Simulation summary

Q: What does HSE06 give for substitutional arsenic on the aluminum site (AsAl) in cobalt aluminum silicide (Co2AlSi2) (P-3m1) (on 1 of 6 sublattice sites)?
A: The substitution energy is 1.2 eV.

Q: What does TM give for substitutional bismuth on the tin site (BiSn) in intermetallic Au4Sn3 (I-43d) (on 1 of 12 sublattice sites) (remark: doubtful: it includes the strain energy of another functional's geometry)?
A: The substitution energy is 0.3 eV.

Q: What does HSE06 give for Cd substituting for Ag in Au3Ag2Bi3 (P63/mcm) (1 in 8)?
A: The substitution energy is -0.2 eV.

Q: What does HSE06 give for substitutional phosphorus on the oxygen site (PO) (2-fold site) in sodium bismuth hafnium oxide (NaBiHf2O6) (R3) (on 1 of 18 sublattice sites) (remark: doubtful)?
A: The substitution energy is 6.2 eV.

Q: What does SG4 give for substitutional tellurium on the sulfur site (TeS) in silver gold sulfide (AgAuS) (P21/m) (on 1 of 12 sublattice sites) (remark: doubtful: it includes the strain energy of another functional's geometry)?
A: The substitution energy is 0.2 eV.

Q: What does PBEsol give for B substituting for As in Cu3AsS4 (Pmn21) (1 in 4)?
A: The substitution energy is -0.8 eV.

Q: What does PBEsol give for substitutional gallium on the germanium site (GaGe) (site 1 of 8) in tantalum niobium molybdenum germanide (TaNb2MoGe8) (Pm) (on 1 of 16 sublattice sites)?
A: The substitution energy is 0.7 eV.

Task: estimate the LDA result for P substituting for S (5-fold site) in RbUCuS3 (Cmcm) (1 in 18) (remark: doubtful: it includes the strain energy of another functional's geometry).
Answer: substitution energy 1.7 eV

Task: estimate the r2SCAN+SOC result for Sb substituting for P (9-fold site) in MgCo6P4 (P-6m2) (1 in 12) (remark: doubtful: it includes the strain energy of another functional's geometry).
Answer: substitution energy 3.3 eV

Task: estimate the BLYP result for substitutional lead on the copper site (PbCu) in wurtzite CuH (on 1 of 18 sublattice sites) (remark: doubtful: it includes the strain energy of another functional's geometry).
Answer: substitution energy 2.6 eV

Q: What does mBEEF give for substitutional phosphorus on the magnesium site (PMg) in post-perovskite MgGeO3 (on 1 of 6 sublattice sites) (remark: doubtful: it includes the strain energy of another functional's geometry)?
A: The substitution energy is 4.5 eV.

Task: estimate the HSE06 result for substitutional indium on the aluminum site (InAl) in intermetallic Ag5Al2 (P-1) (on 1 of 8 sublattice sites).
Answer: substitution energy 0.1 eV

Task: estimate the PET-OMAD-S (machine-learned potential) result for substitutional bismuth on the tin site (BiSn) (site 2 of 2) in SnSiGe2 (R3m) (on 1 of 8 sublattice sites).
Answer: substitution energy 0.7 eV

Task: estimate the HSE06 result for Si substituting for In in Ag5ZnIn (P4/mmm) (1 in 4) (remark: doubtful: it includes the strain energy of another functional's geometry).
Answer: substitution energy 1.1 eV

Q: What does PBEsol give for K substituting for Ca in CaCu2O3 (Pmmn) (1 in 8)?
A: The substitution energy is 3.5 eV.

Task: estimate the r2SCAN result for Ga substituting for Co (site 1 of 5) in Fe3Co5 (P4mm) (1 in 20).
Answer: substitution energy 0.2 eV

Task: estimate the HSE06 result for substitutional tin on the bismuth site (SnBi) (site 2 of 2) in GeBi4Se7 (P-3m1) (on 1 of 12 sublattice sites) (remark: doubtful: it includes the strain energy of another functional's geometry).
Answer: substitution energy 0.4 eV

Q: What does PET-OMat-S (machine-learned potential) give for substitutional cadmium on the titanium site (Cd_Ti) in manganese titanium vanadium selenide (MnTiVSe4) (P1) (on 1 of 4 sublattice sites)?
A: The substitution energy is 2.5 eV.

Task: estimate the PBEsol result for Pb substituting for In in Cs2KInCl6 (Fm-3m) (1 in 4).
Answer: substitution energy 1.8 eV

Q: What does PBEsol give for substitutional cobalt on the ruthenium site (CoRu) in intermetallic TiRu4Al3 (I4/mmm) (on 1 of 16 sublattice sites)?
A: The substitution energy is 0.1 eV.

Q: What does HSE06 give for substitutional scandium on the titanium site (ScTi) in ZrTiPd2Cu2Al2 (P-4m2) (on 1 of 4 sublattice sites)?
A: The substitution energy is -0.5 eV.

Q: What does MACE-MPA-0 (machine-learned potential) give for Cl substituting for O (site 1 of 3) in HfAsO4F (C2/m) (1 in 16)?
A: The substitution energy is 2.6 eV.

Q: What does PBEsol give for substitutional titanium on the vanadium site (Ti_V) in tantalum vanadium oxide (TaVO5) (P4/nmm) (on 1 of 4 sublattice sites)?
A: The substitution energy is 0.4 eV.

Q: What does PBEsol give for Br substituting for O in RuO2 (P42/mnm) (1 in 16)?
A: The substitution energy is 3.8 eV.

Task: estimate the PET-OMat-S (machine-learned potential) result for substitutional nickel on the rhodium site (NiRh) in rhodium palladium antimonide (Rh2PdSb) (I4/mmm) (on 1 of 16 sublattice sites).
Answer: substitution energy 0.2 eV

Task: estimate the PET-OMat-S (machine-learned potential) result for substitutional niobium on the tungsten site (NbW) (next to 2 Ge and 8 Si) in WMoGeSi3 (P4/mmm) (on 1 of 8 sublattice sites).
Answer: substitution energy -0.7 eV

Task: estimate the LDA result for substitutional arsenic on the tellurium site (AsTe) in InGaSTe (P-6m2) (on 1 of 8 sublattice sites) (remark: doubtful: it includes the strain energy of another functional's geometry).
Answer: substitution energy 0.6 eV

Q: What does r2SCAN+rVV10 give for Pd substituting for Si in stannite Cu2HgSiTe4 (I-42m) (1 in 4)?
A: The substitution energy is 0.6 eV.

Task: estimate the HSE06 result for In substituting for Zn in CaZn2GaAl (I-4m2) (1 in 10).
Answer: substitution energy 0.1 eV

Q: What does HSE06 give for substitutional magnesium on the aluminum site (MgAl) (next to 8 Al and 4 Ti) in HfGa2-type TiAl2 (on 1 of 16 sublattice sites)?
A: The substitution energy is 0.9 eV.

Task: estimate the PBEsol result for substitutional rhodium on the magnesium site (RhMg) in wurtzite MgTe (P63mc) (on 1 of 18 sublattice sites).
Answer: substitution energy 3.5 eV

Task: estimate the vdW-DF-cx result for substitutional iridium on the scandium site (IrSc) in hexagonal delafossite ScCuO2 (on 1 of 8 sublattice sites).
Answer: substitution energy 8.3 eV